First-principles data

Pd$_{14}$MgSb in P4/mmm, palladium-site platinum (site 1 of 5), 1/28 substitution / BLYP / density of states within about 0.4 eV of the Fermi level 1.159 states/eV per atom
Al$_3$Cu$_3$Ir$_2$ in P3m1, neutral aluminum monovacancy (9-fold site), 32-atom supercell / vdW-DF2 / density of states within about 0.4 eV of the Fermi level 0.349 states/eV per atom
L10 PtCo in P4/mmm, cobalt-site silicon, 1/16 substitution / GGA-PBEsol / density of states within about 0.4 eV of the Fermi level 1.127 states/eV per atom / spin polarisation near the Fermi level -56.45 % / largest spin moment on one atom 1.881 μB
D022 TiAl3 in I4/mmm, Au substituting for Al (site 1 of 2), 1 in 27 / AM05 / density of states within about 0.4 eV of the Fermi level 0.534 states/eV per atom